At the harmonic transition-state theory on RPBE//rev-vdW-DF2 level, the reaction CHC(C)OH* → CHC(C)O* + H* on Ir(100) shows a log10 of the forward rate constant in s⁻¹ (200 °C) of 0.0, a log10 of the forward rate constant in s⁻¹ (300 °C) of 2.3, a log10 of the forward rate constant in s⁻¹ (400 °C) of 3.9 and a log10 of the backward rate constant in s⁻¹ (300 °C, per site at unit coverages) of -0.3.
According to harmonic transition-state theory on rev-vdW-DF2, CHC(C)NH* → CHC(C)N* + H* on Co/Si-terminated CoSi2(110) (remark: this method missed its lab check on barriers) has a log10 of the forward rate constant in s⁻¹ (200 °C) of 4.3, a log10 of the forward rate constant in s⁻¹ (300 °C) of 5.9, a log10 of the forward rate constant in s⁻¹ (400 °C) of 7.0 and a log10 of the backward rate constant in s⁻¹ (300 °C, per site at unit coverages) of 5.8.
According to harmonic transition-state theory on RPBE//rev-vdW-DF2, the reaction Ti(N(CH3)2)2Cl2* + H* → Ti(N(CH3)2)2Cl* + HCl* on Si-terminated C49-TiSi2(021) (axes a < c < b) has a log10 of the forward rate constant in s⁻¹ (200 °C, per site at unit coverages) of -2.8, a log10 of the forward rate constant in s⁻¹ (300 °C, per site at unit coverages) of -0.1, a log10 of the forward rate constant in s⁻¹ (400 °C, per site at unit coverages) of 1.8 and a log10 of the backward rate constant in s⁻¹ (300 °C, per site at unit coverages) of 7.1.
At the harmonic transition-state theory on optB88-vdW//rev-vdW-DF2 level, the Langmuir–Hinshelwood reaction between Mo(NH)F4* and H* giving Mo(NH)F3* and HF* on Mo/N-terminated beta-Mo2N(001) (remark: the same calculation in rev-vdW-DF2 missed its lab check on barriers; only an estimate, as no saddle converged) shows a log10 of the forward rate constant in s⁻¹ (200 °C, per site at unit coverages) of -7.7, a log10 of the forward rate constant in s⁻¹ (300 °C, per site at unit coverages) of -3.9 and a log10 of the forward rate constant in s⁻¹ (400 °C, per site at unit coverages) of -1.2.
At the harmonic transition-state theory on r2SCAN+rVV10//rev-vdW-DF2 level, the reaction Hf(MeCp)2(NH3)* → Hf(MeCp)2(NH2)* + H* on Hf/N-terminated HfN(100) (remark: the same calculation in rev-vdW-DF2 missed its lab check on barriers) shows a log10 of the forward rate constant in s⁻¹ (200 °C) of 8.8, a log10 of the forward rate constant in s⁻¹ (300 °C) of 9.6, a log10 of the forward rate constant in s⁻¹ (400 °C) of 10.1 and a log10 of the backward rate constant in s⁻¹ (300 °C, per site at unit coverages) of -10.3.
According to harmonic transition-state theory on optB88-vdW//rev-vdW-DF2, the reaction Al(CH3)Cl2* → AlCl2* + CH3* on Rh(100) (remark: the same calculation in rev-vdW-DF2 missed its lab check on barriers; the saddle is mainly another motion than the bond's breaking) has a log10 of the forward rate constant in s⁻¹ (200 °C) of 11.1, a log10 of the forward rate constant in s⁻¹ (300 °C) of 11.3, a log10 of the forward rate constant in s⁻¹ (400 °C) of 11.4, a log10 of the backward rate constant in s⁻¹ (300 °C, per site at unit coverages) of 10.0 and a log10 of the reaction probability per collision from the gas (300 °C) of 0.0.
According to harmonic transition-state theory on r2SCAN+rVV10//rev-vdW-DF2, the reaction MoH2Cp2* + H* → MoHCp2* + H2* on Si-terminated tetragonal MoSi2(112) precovered with 7.3 H per nm² (simulation cell of 1.65 nm² in the surface plane) (remark: the same calculation in rev-vdW-DF2 missed its lab check on clean surfaces' barriers; the surface itself rearranges; may be too fast, as any rise to the separated fragments isn't counted) has a log10 of the forward rate constant in s⁻¹ (200 °C, per site at unit coverages) of -0.1, a log10 of the forward rate constant in s⁻¹ (300 °C, per site at unit coverages) of 2.2 and a log10 of the forward rate constant in s⁻¹ (400 °C, per site at unit coverages) of 3.7.
According to harmonic transition-state theory on RPBE//rev-vdW-DF2, the reaction Ru(EtCp)* → Ru* + (EtCp)* on Al/Ru-terminated RuAl(110) (remark: DFT didn't follow the whole path) has a log10 of the forward rate constant in s⁻¹ (200 °C) of -8.2, a log10 of the forward rate constant in s⁻¹ (300 °C) of -4.4, a log10 of the forward rate constant in s⁻¹ (400 °C) of -1.7 and a log10 of the backward rate constant in s⁻¹ (300 °C, per site at unit coverages) of 8.2.
At the harmonic transition-state theory on RPBE//rev-vdW-DF2 level, the reaction RuCp2* + O* → Ru(cyclo[CCHCHCHCH])(Cp)* + OH* on Ru(0001) precovered with 10.1 O per nm² (simulation cell of 1.59 nm² in the surface plane) (remark: the barrier may be too high, as the path starts above the reactants' lowest state; may be too fast, as any rise to the separated fragments isn't counted) shows a log10 of the forward rate constant in s⁻¹ (200 °C, per site at unit coverages) of -7.3, a log10 of the forward rate constant in s⁻¹ (300 °C, per site at unit coverages) of -3.8 and a log10 of the forward rate constant in s⁻¹ (400 °C, per site at unit coverages) of -1.4.
At the harmonic transition-state theory on RPBE//rev-vdW-DF2 level, *Pt(C2H5)F5 + *H → *PtF5 + *C2H6 on Pt(111) (remark: only an estimate, as no saddle converged) shows a log10 of the forward rate constant in s⁻¹ (200 °C, per site at unit coverages) of -5.5, a log10 of the forward rate constant in s⁻¹ (300 °C, per site at unit coverages) of -2.1, a log10 of the forward rate constant in s⁻¹ (400 °C, per site at unit coverages) of 0.3 and a log10 of the backward rate constant in s⁻¹ (300 °C, per site at unit coverages) of -0.1.
According to harmonic transition-state theory on optB88-vdW//rev-vdW-DF2, the elementary step Ni(CH3)Cl(ads) + H(ads) → NiCl(ads) + CH4(ads) on the Al-terminated (100) surface of NiAl (remark: the same calculation in rev-vdW-DF2 missed its lab check on barriers) has a log10 of the forward rate constant in s⁻¹ (200 °C, per site at unit coverages) of 0.7, a log10 of the forward rate constant in s⁻¹ (300 °C, per site at unit coverages) of 3.0, a log10 of the forward rate constant in s⁻¹ (400 °C, per site at unit coverages) of 4.5 and a log10 of the backward rate constant in s⁻¹ (300 °C, per site at unit coverages) of 5.4.
At the harmonic transition-state theory on rev-vdW-DF2 level, cleavage of one Al–N(CH3)2 bond in adsorbed Al(N(CH3)2)3 to give Al(N(CH3)2)2* + N(CH3)2* on the mixed-terminated (Al/Sc) Al3Sc(111) slab precovered by 6.9 Cl atoms per nm² (simulation cell of 2.03 nm² in the surface plane) (remark: this method missed its lab check on clean surfaces' barriers; the layer rearranges into a higher form than its reference, and a lower one may exist; may be too fast, as any rise to the separated fragments isn't counted) shows a log10 of the forward rate constant in s⁻¹ (200 °C) of 7.0, a log10 of the forward rate constant in s⁻¹ (300 °C) of 8.0 and a log10 of the forward rate constant in s⁻¹ (400 °C) of 8.6.